According to HSE06, AcThZn2SiAsO2 (space group P4mm) has a volume per atom of 19 Å3/atom.
At the r2SCAN+rVV10 level, InGa5S8 (space group Cc) shows a volume per atom of 23 Å3/atom.
According to r2SCAN+U, CuTcO4 (space group I-4, no. 82) has a volume per atom of 20 Å3/atom.
At the HSE06+D3 level, Mo2SiSe4S2 (space group P-3m1, no. 164) shows a volume per atom of 18 Å3/atom.
At the PBE0 level, Ba3La(BO3)3 (space group R-3, no. 148) shows a volume per atom of 15 Å3/atom.
At the vdW-DF-cx level, TlNbI3Br3 (space group R3, no. 146) shows a volume per atom of 36 Å3/atom.
According to r2SCAN+rVV10, NaLiPbSnBi6 (space group R3m, no. 160) has a volume per atom of 31 Å3/atom.
According to r2SCAN+rVV10, LiAlSiS4 (space group Pc, no. 7) has a volume per atom of 20 Å3/atom.